Simulation summary

When SrPd2AuZn2 (Imma) is calculated with r2SCAN, the density is 9.28 g/cm³, the cohesive energy per atom is 3.35 eV atom⁻¹ and the D(E_F) is 0.372 per eV per atom.